Calculated properties

With DFT-r2SCAN, we obtain for CaLaN3 (calcium lanthanum nitride) in Cmcm, orthorhombic a maximum on-site magnetic moment of 0.26 Bohr magnetons, a saturation magnetisation μ_0M_s of 0.00 T, a modulus of the electron spin polarization P(E_F) of 0.00 % and a lowest energy among non-FM spin configurations, referenced to FM of -37 meV per magnetic atom.

Calculations on t-Fe3B in I-4, tetragonal with DFT-r2SCAN yield a mean atomic volume of 10 Å³ per atom.

Calculations on Na2ZnGeO4 in I-4, tetragonal with DFT-HSE06 yield an enthalpy of formation of -1.8 eV/atom.

Calculations on NdTaO4 (neodymium tantalum oxide) in I-4, tetragonal with DFT-HSE06 (remark: 4f levels left out) yield a calculated E_gap of 5.9 eV.

Calculations on Ti(HPO4)2·H2O in P2_1/c, monoclinic with r2SCAN+rVV10 yield an enthalpy of formation of -2.1 eV/atom.

Calculations on BaGd12Cu3O23F in P1, triclinic with DFT-HSE06 (remark: the magnetic order is undecided) yield a magnetic moment of 0.0 Bohr magnetons per atom.

With DFT-HSE06, we obtain for BeS (beryllium sulfide) in Pnma, orthorhombic a calculated direct band gap of 4.94 eV.

Calculations on Mg4HgS5 (magnesium mercury sulfide) in R3m, rhombohedral with DFT-HSE06 yield a calculated direct band gap of 2.28 eV, a calculated electronic band gap E_g with SOC included of 2.27 eV, a volumetric mass density of 3.26 g/cc and an E_hull (compound itself excluded from the hull) of 23 meV atom⁻¹.

Calculations on K2Mo6Se3S3 in P-3 with r2SCAN+rVV10 yield an average surface energy γ_avg of the Wulff particle of 0.42 J/m2, a proportion of the equilibrium particle surface occupied by the dominant facet type of 82 %, an ECS flatness of 1, an elongation of the Wulff polyhedron of 4.02, an equilibrium crystal shape (ECS) sphericity Ψ of 0.75 and a formation energy at a particle size of 5 nm of -0.791 eV/atom.

With DFT-r2SCAN, we obtain for Ti16Sn3TeO40 (0 1 0) in P1, triclinic a surface energy γ of 1.0 J/m2.

With DFT-r2SCAN, we obtain for the (20-21) face of ScAlHf2N2 (scandium aluminum hafnium nitride) in P6_3/mmc, hexagonal a surface energy γ of 1.8 J/m2.

Calculations on Ca3As2S6 in P-1, triclinic with r2SCAN, over all directions yield an electron effective mass m* of 0.91 m0.